DFT results

Formula  System  Functional  Remark  Core-level Si 2p3/2 binding energy (from the vacuum level of the adsorbate-free surface, calibrated to one measured line) [eV]  Core-level Si 2p3/2 binding-energy shift (relative to the substrate's own line) [eV]
hydrogen-passivated Si<sub>0.5</sub>Ge<sub>0.5</sub>(100)-2×1 surface (one H on each dimer atom)  surface Si atom (bonded to 2 Si and Ge, and to Al of the adsorbate; 0.1 Å below the adsorbate-free surface's top heavy atom) beside the adsorbed product of the step Si-H* + AlCl3 → Si-AlCl2* + HCl, 0.82 nm⁻² coverage  PBEsol ΔSCF on r²SCAN+rVV10 geometries  its lab check passed, but had no case like this; one random arrangement of the alloy; the product may have lower forms  104.02  -0.06